Simulation summary

[LAK on r²SCAN geometries] a-In–Ga–Zn–O with cation ratio In:Ga:Zn = 2:1:1, Zn atom (bonded to 4 O and 1 H; to 5 O without the defect; 1.92 Å from the defect) at an O vacancy holding one H (charge +1; as H on metal; the missing O was bonded to 3 In and 1 Zn; nearest metals In at 2.0 Å, Zn at 2.0 Å, In at 2.3 Å, In at 2.4 Å and Ga at 3.2 Å) (remark: such values missed their lab check; a learned potential made the glass): ⁶⁷Zn quadrupole coupling C_Q (eQV_zz/h) = 35.5 MHz
[DFT (PBEsol)] Rh(111) with no preadsorbed species, band of the Ni-C stretch of C bonded to Ni and O (one mode per cell) at the reacting site after the step Ni(CO)4 → Ni(CO)3* + CO*, 1.0 nm² cell (remark: the product may have lower forms): mean length of the bonds involved in the stretch = 1.764 angstrom
[LAK on r²SCAN geometries] amorphous In-Ga-Zn oxide (In:Ga:Zn = 2:3:1), O atom (bonded to 2 Ga and 1 Zn; 2.56 Å from the defect) at interstitial H (charge -1; as a hydroxyl; nearest metals Ga at 2.3 Å, Zn at 2.5 Å, Zn at 2.8 Å, Ga at 2.9 Å and In at 2.9 Å) (remark: such values missed their lab check; a learned potential made the glass; it may ionize in a larger cell; metals trap two of the electrons, and in HSE06 such forms are almost never as stable as charge +1): oxygen-17 quadrupolar coupling C_Q = 4.47 MHz
[HSE06 hybrid DFT] sphalerite (ZnS), Rh at the Zn position (remark: less sure for a partly filled d or f shell; the host's gap may be too narrow): donor level (0/1+) above Ev = 0.48 eV, donor level (0/1+) below Ec = 2.90 eV, acceptor level (1−/0) above Ev = 2.34 eV, acceptor level (1−/0) below Ec = 1.04 eV
[HSE06 hybrid DFT] monoclinic HfO2 (P2_1/c), pair made of the Li interstitial and C at the O position, charge 0, spin 1/2, on the O site with 4 Hf at a mean 2.20 Å, about C1 symmetry, nucleus: O with 4 Hf at 2.15 to 2.22 Å, 2.71 Å from the atom with the most spin: site-projected net spin of p character (PAW sphere) = 0.015 electrons
[RPBE ΔSCF on r²SCAN+rVV10 geometries] bare W(110), Al atom (bonded to 3 C, and to 3 W of the surface) of intact adsorbed AlMe3, coverage 0.88 per nm² (remark: its lab check passed, but had no case like this; its calibration, in a metal, may not carry over; at best metastable, as a reacted form is lower): Al 2p3/2 binding energy (referenced to the Fermi level, calibrated to one measured line) = 72.22 eV
[transition-state theory on PBEsol with r²SCAN+rVV10's prefactor] a single W adatom on graphene under 3% of biaxial tension (remark: the same calculation in r2SCAN+rVV10 missed its lab check on barriers; assumes that the spin changes freely along the path; functionals disagree on its spin): hopping rate per path in the easiest direction at 25 °C = 2500 s⁻¹, hopping rate per path in the easiest direction at 100 °C = 140000 s⁻¹, hopping rate per path in the easiest direction at 250 °C = 1.4e+07 s⁻¹, hopping rate per path in the easiest direction at 400 °C = 1.8e+08 s⁻¹
[r²SCAN+rVV10] β-Si3N4(0001) surface terminated with 6.0 NH2 and 6.0 NH per nm², loss peak (mostly the C-H stretch of CH3 bonded to N) in the infrared difference spectrum (after less before, reacting groups only, field normal to the surface, 20 cm-1 line width) of the step N-Hf(NH2)(NMe2)2* + NH3 → N-Hf(NH2)2(NMe2)* + HNMe2 (earlier: Hf(NMe2)4 binds at N-H and loses NMe2 as HNMe2, then NH3 replaces the grafted group's NMe2 with NH2, releasing HNMe2), 1.5 nm² cell (remark: such values missed their lab check in r2SCAN+rVV10; the product may have lower forms): harmonic vibrational frequency = 3081 1/cm
[r²SCAN-D4//ωB97X-D3(BJ)] gas-phase dissociative ionization e⁻ + BBr3(NHMe2) → BBr2(NHMe2)⁺ + Br + 2 e⁻ (remark: not checked against measurements): thermodynamic threshold (T = 0 K) = 9.43 eV
[rev-vdW-DF2] C/CoAl(110) (Al/Co termination, O precoverage 6.6 nm⁻²), 0.91 nm² cell: closest C(ads)–Co(surf) contact = 1.74 angstrom, closest C(ads)–Al(surf) contact = 2.10 angstrom
[DD-PBE0 on HSE06 geometries] monoclinic ZrO2, pair made of Ta at the Zr position and Al at the Zr position, charge -1, spin 1/2, about C1 symmetry, nucleus: Zr with 7 O at 2.06 to 2.34 Å, 3.24 Å from the atom with the most spin (remark: not checked against measurements): quadrupolar coupling constant of ⁹¹Zr = 23.7 MHz
[DD-PBE0 on HSE06 geometries] wurtzite AlN (P63mc), Hf on Al's site next to Ti on Al's site, charge +1, spin 1/2, about Cs symmetry, nucleus: Al with 4 N at 1.87 to 1.91 Å, 2.96 Å from the atom with the most spin, mean of 2 alike (remark: the isotropic part lacks core polarization): isotropic ²⁷Al HFCC = 3.62 MHz, b(²⁷Al) = (A∥ − A_iso)/2 = 0.63 MHz